First-principles data

Compound & Symmetry & Theory & Mean formation energy of a set of vacancies [eV] \\
\hline
ErFe2Co3 & P6/mmm & r2SCAN & 2.45 \\
Al$_{5}$Cu$_{2}$Hf & I4/mmm, tetragonal & r2SCAN & -0.03 \\
Cu$_{4}$La$_{3}$ & Immm, orthorhombic & r2SCAN & 1.19 \\
Pd$_{5}$ErSi & P4/mmm, tetragonal & r2SCAN & 1.69 \\
Pb$_{7}$Ca & P4/mmm, tetragonal & r2SCAN & 0.20 \\
In$_{2}$Sc & Cmmm, orthorhombic & r2SCAN & 0.81 \\
AlFePa & C2/m, monoclinic & r2SCAN & 2.19 \\
Ru$_{3}$Co & P6$_{3}$/mmc, hexagonal & r2SCAN & 2.17 \\
Mg5MnRh6 & Cmmm & r2SCAN & 1.51 \\
Cd$_{4}$Dy & Imma, orthorhombic & r2SCAN & 0.79 \\
ErBi (erbium monobismuthide) & Fm$\bar{3}$m, cubic & r2SCAN+rVV10 & 2.69 \\
WSi & P4/nmm & r2SCAN & 2.96 \\
Ti$_{3}$Sc$_{2}$Ge$_{4}$ & P2$_{1}$/c, monoclinic & r2SCAN & 2.09 \\
IrNi$_{3}$Sb$_{8}$ & P2/m, monoclinic & r2SCAN & 1.83 \\
triclinic Al$_{11}$Mn$_{4}$ & - & r2SCAN & 0.99 \\
Au$_{3}$BaSi$_{2}$ & C2/m, monoclinic & r2SCAN & 0.87 \\
InAg$_{4}$Mg & C2/m, monoclinic & r2SCAN & 0.57 \\
ZnAuCa$_{2}$ & Amm2, orthorhombic & r2SCAN & 0.96 \\
Mn$_{5}$Ge$_{3}$ & P6$_{3}$/mcm, hexagonal & r2SCAN & 1.05 \\
TbFeSi2 & Cmcm & r2SCAN & 1.08 \\
CaDyZn17 & R3m & r2SCAN & 0.88 \\
La4Au & I4/m & PBEsol & 1.25 \\
CaGe & Cmcm, orthorhombic & r2SCAN & 1.20 \\
Au$_{5}$Sr$_{7}$ & C2/m, monoclinic & r2SCAN & 0.81 \\
AgScGe & P$\bar{6}$2m, hexagonal & r2SCAN & 1.20 \\
Ir2Pd & P-3m1 & r2SCAN & 1.42 \\
BaSi (barium monosilicide) & Cmcm, orthorhombic & r2SCAN & 1.28 \\
ScCu3Al2 & P63/mmc & r2SCAN & 1.36 \\
Al$_{9}$Ir$_{2}$Sr & I4$_{1}$/amd, tetragonal & r2SCAN & 0.73 \\
CeCoSi & P4/nmm & r2SCAN & 2.25 \\
Ca2Zn17 & R-3m & r2SCAN & 0.83 \\
CaCu2Al5 & Immm & r2SCAN & 1.11 \\